DFT results

At the r²SCAN level, RbPdIO6 in P312 shows a theoretical energy band gap of 2.05 eV.
At the r²SCAN level, GaBa2 in Pnma shows a theoretical energy band gap of 0.00 eV.
According to HSE06, EuCdPb in P63mc has a theoretical energy band gap of 0.00 eV.
According to r²SCAN, CsBC4N4 in I41/a has a theoretical energy band gap of 6.76 eV.
According to HSE06, C7H7NO in P21/c has a theoretical energy band gap of 3.86 eV.
At the r²SCAN level, AlPd4Si in Pnma shows a theoretical energy band gap of 0.00 eV.
At the HSE06 level, PdY6S4 in Cmcm shows a theoretical energy band gap of 0.00 eV.
At the HSE06 level, OsCs3H7 in Fmm2 shows a theoretical energy band gap of 3.38 eV.
At the HSE06 level, UGa2InBr8 in P2/m shows a theoretical energy band gap of 1.04 eV.
At the HSE06 level, PbLiP in R-3m shows a theoretical energy band gap of 0.41 eV.
According to r²SCAN, Pu2MnLi3S6 in C2/m has a theoretical energy band gap of 0.00 eV.
According to r²SCAN, RbAm(NH2)3 in C2/c has a theoretical energy band gap of 0.00 eV.